DFT results

Task: estimate the DFT-r2SCAN result for the orthorhombic HfTiAuN (001) surface in Cmcm, #63 (4.3 Å thick).
Answer: mean distance to the nearest neighbour 2.297 Å, distance between the film's outermost nuclei 2.783 Å and shortest distance between two atoms 2.119 Å

Task: estimate the DFT-r2SCAN result for the hexagonal Ca₃PtAl₃Sn₂ (101̄0) surface in P6̄2m, #189 (6.3 Å thick).
Answer: mean distance to the nearest neighbour 2.814 Å, distance between the film's outermost nuclei 5.155 Å and shortest distance between two atoms 2.628 Å

Task: estimate the DFT-PBEsol result for the (100) surface of SrMnGe in P4/nmm (4.0 Å film).
Answer: mean distance to the nearest neighbour 2.597 Å, distance between the film's outermost nuclei 2.397 Å and shortest distance between two atoms 2.378 Å

Task: estimate the DFT-r2SCAN result for the (110) surface of TaMo3 in Fm-3m (6.7 Å film).
Answer: mean distance to the nearest neighbour 2.693 Å, distance between the film's outermost nuclei 4.475 Å and shortest distance between two atoms 2.659 Å

Q: What does DFT-r2SCAN give for the (110) surface of HfZr2NbN4 in P4/mmm (11.2 Å film)?
A: The mean distance to the nearest neighbour is 2.191 Å, the distance between the film's outermost nuclei is 9.448 Å and the shortest distance between two atoms is 2.095 Å.

Task: estimate the r²SCAN+D3(BJ) result for a 2D sheet of monoclinic VPtSe₄ in C2/m, #12 (1-layer-thick film).
Answer: mean distance to the nearest neighbour 2.449 Å, height between the outermost atoms 3.316 Å, lattice constant a 3.585 Å and lattice constant b 5.893 Å

Task: estimate the DFT-r2SCAN result for the tetragonal CaPt₂AlSi (100) surface in P4/nmm, #129 (16.5 Å thick).
Answer: mean distance to the nearest neighbour 2.560 Å, distance between the film's outermost nuclei 14.72 Å and shortest distance between two atoms 2.346 Å

Task: estimate the DFT-r2SCAN result for the (101) surface of PtAu4Cu5 in P4/mmm (11.0 Å film).
Answer: mean distance to the nearest neighbour 2.581 Å, distance between the film's outermost nuclei 10.58 Å and shortest distance between two atoms 2.425 Å